Calculated properties

[r2SCAN+rVV10] film of AlF3 (01-12) (R-3c) on Ni (100) (Fm-3m) (remark: an idealized interface; this method failed its lab check): inverse interface capacitance with relaxed ions = -8.9 m²/F, added equivalent oxide thickness with relaxed ions = -3.1 Å
[r2SCAN+rVV10] film of BeO (11-20) (P6_3mc) on ZrN (100) (Fm-3m) (remark: an idealized interface; this method failed its lab check): inverse interface capacitance with relaxed ions = 0.2 m²/F, added equivalent oxide thickness with relaxed ions = 0.1 Å
[r2SCAN+rVV10] film of HfO2 (210) (Pca2_1) on Al (111) (Fm-3m) (remark: an idealized interface; this method failed its lab check): inverse interface capacitance with relaxed ions = -0.7 m²/F, added equivalent oxide thickness with relaxed ions = -0.2 Å
[r2SCAN+rVV10] film of MgF2 (110) (P4_2/mnm) on CoSi2 (110) (Fm-3m) (remark: an idealized interface; this method failed its lab check): inverse interface capacitance with relaxed ions = -0.2 m²/F, added equivalent oxide thickness with relaxed ions = -0.1 Å
[r2SCAN+rVV10] film of HfSiO4 (110) (I4_1/amd) on TiC (100) (Fm-3m) (remark: an idealized interface; this method failed its lab check): inverse interface capacitance with relaxed ions = 1.1 m²/F, added equivalent oxide thickness with relaxed ions = 0.4 Å
[r2SCAN+rVV10] film of BeO (11-20) (P6_3mc) on WN (10-10) (P-6m2) (remark: an idealized interface; this method failed its lab check): inverse interface capacitance with relaxed ions = 7.4 m²/F, added equivalent oxide thickness with relaxed ions = 2.6 Å
[r2SCAN+rVV10] Fm-3m CaF2(110) on Pm-3m FeCo(110) (remark: an idealized interface; this method failed its lab check): inverse interface capacitance with relaxed ions = -1.9 m²/F, added equivalent oxide thickness with relaxed ions = -0.7 Å
[r2SCAN+rVV10] film of Si3N4 (10-10) (P31c) on Co (10-11) (P6_3/mmc), which rearranged (remark: an idealized interface; this method failed its lab check): inverse interface capacitance with relaxed ions = -1.2 m²/F, added equivalent oxide thickness with relaxed ions = -0.4 Å
[r2SCAN+rVV10] film of SrF2 (111) (Fm-3m) on VN (100) (Fm-3m) (remark: an idealized interface; this method failed its lab check): inverse interface capacitance with relaxed ions = 0.1 m²/F, added equivalent oxide thickness with relaxed ions = 0.0 Å
[r2SCAN+rVV10] Fd-3m C(100) on P-6m2 WC(10-10) (remark: an idealized interface; this method failed its lab check): inverse interface capacitance with relaxed ions = -1.7 m²/F, added equivalent oxide thickness with relaxed ions = -0.6 Å
[r2SCAN+rVV10] film of YScO3 (100) (Pnma) on Pt (110) (Fm-3m) (remark: an idealized interface; this method failed its lab check): inverse interface capacitance with relaxed ions = 0.6 m²/F, added equivalent oxide thickness with relaxed ions = 0.2 Å
[r2SCAN+rVV10] film of MgO (100) (Fm-3m) on Ti (10-10) (P6_3/mmc) (remark: an idealized interface; this method failed its lab check): inverse interface capacitance with relaxed ions = -2.1 m²/F, added equivalent oxide thickness with relaxed ions = -0.7 Å
[r2SCAN+rVV10] film of CaZrO3 (010) (Pnma) on Fe (100) (Im-3m) (remark: it rests on a soft mode; an idealized interface; this method failed its lab check): inverse interface capacitance with relaxed ions = 0.1 m²/F, added equivalent oxide thickness with relaxed ions = 0.0 Å
[r2SCAN+rVV10] film of LaOCl (001) (P4/nmm) on Nb (110) (Im-3m) (remark: an idealized interface; this method failed its lab check): inverse interface capacitance with relaxed ions = -1.1 m²/F, added equivalent oxide thickness with relaxed ions = -0.4 Å
[r2SCAN+rVV10] film of GeO2 (10-10) (P3_121) on Mo2N (101) (I4_1/amd) (remark: an idealized interface; this method failed its lab check): inverse interface capacitance with relaxed ions = -2.1 m²/F, added equivalent oxide thickness with relaxed ions = -0.7 Å
[r2SCAN+rVV10] Pbca HfO2(011) on P-6m2 WC(11-20) (remark: an idealized interface; this method failed its lab check): inverse interface capacitance with relaxed ions = 0.1 m²/F, added equivalent oxide thickness with relaxed ions = 0.0 Å